DFT results

Task: estimate the SevenNet-l3i5 (machine-learned potential) result for Mg3CdO4 (P-6m2).
Answer: Hill shear modulus 40.79 GPa, VRH-averaged elastic modulus E 110.0 GPa, C11 162.7 GPa, C12 122.2 GPa, C13 80.04 GPa and C33 194.8 GPa